Compound, Symmetry, Method, Density [g/cm³], Energy above competing phases [meV/atom], Cohesive energy [eV/atom]
CsLuSnS4, "P21/m, monoclinic", r2SCAN+rVV10, 4.41, 4, 4.47